Computed values

| Formula | Symmetry | Functional | Remark | Formation enthalpy [eV per atom] | expt. |
|---|---|---|---|---|---|
| Pt5Se6Te4 | P3m1, No. 156 | r²SCAN+SOC | doubtful: it includes the strain energy of another functional's geometry | -0.39 | - |
| Ga2AlBaSi | I4mm, No. 107 | DFT (LDA) | - | -0.37 | - |
| Ca2NiAuN | P4/mmm | SevenNet-l3i5 (machine-learned potential) | - | -0.66 | - |
| ZnAg2GeTe4 | I-4, No. 82 | r²SCAN+rVV10 | doubtful: it includes the strain energy of another functional's geometry | -0.18 | - |
| BaPbMo2O8 | I-4 | DFT-PBEsol | - | -2.22 | - |
| L12 Al3Ti | - | RPA@r²SCAN | - | -0.37 | Al3Ti (I4/mmm): formation enthalpy = -35 kcal/mol (298 K) |
| LaFe2Al | R-3m | DFT-r2SCAN | - | -0.04 | - |
| IrSiTe | P21/c | DFT-r2SCAN | - | -0.55 | - |